DFT results

We ran DD-PBE0 on HSE06 geometries on a nearest-neighbor Ca(Al)–V(N) pair in wurtzite aluminum nitride (charge -1, spin 1/2, about C1 symmetry, nucleus: Al with 3 N at 1.88 to 1.92 Å, with the most spin) and found that its quadrupole coupling eQVzz/h of ²⁷Al is 4.40 MHz and its net spin on the atom (in its Voronoi cell) is 0.267 electrons.
We ran DFT-HSE06 on a nearest-neighbor Mg(Al)–Y(Al) pair in α-alumina (charge +1, spin 1, about C1 symmetry, nucleus: Al with 6 O at 1.83 to 2.01 Å, 1.88 Å from the atom with the most spin) and found that its quadrupole coupling eQVzz/h of ²⁷Al is -2.77 MHz, its field-gradient asymmetry η is 0.49, its net spin on the atom (in its Voronoi cell) is -0.009 electrons, its net s spin on the atom (in its PAW sphere) is -0.003 electrons, its net p spin on the atom (in its PAW sphere) is -0.005 electrons and its net d spin on the atom (in its PAW sphere) is -0.002 electrons.